Computed values

silicon-rich hydrogenated amorphous silicon nitride (SiN:H) with 13% H (modelled as Si52N56H16), reaction Si-H + H2 → Si-H + H2 of one molecule with one Si-H bond, at one 1.49 Å bond picked for a low transition state, with the attacked Si bonded to 1 H, 2 N and 1 Si, and the leaving H to 1 Si by PBE0-D3(BJ) on r2SCAN+rVV10 geometries (remark: the same calculation in r2SCAN+rVV10 missed its lab check on reaction energies; the glass is a bond-switching model; an exchange, so it measures only a rearrangement of the glass) -> E(reacted glass) + E(gas-phase by-product) − E(pristine glass) − E(gas-phase reactant) 0.00 eV
Ta2AlC (tantalum aluminum carbide) (P6_3/mmc, #194), nitrogen trapped by the tantalum vacancy, nitrogen with 3 Al and 1 Ta in its coordination shell by r²SCAN (remark: not checked against measurements; a site further from the vacancy may bind it more) -> interstitial N–vacancy binding energy without zero-point correction (positive = attractive) -0.72 eV, binding energy Eb between the vacancy and the N interstitial (zero-point vibrations included, positive if binding is favourable) -0.72 eV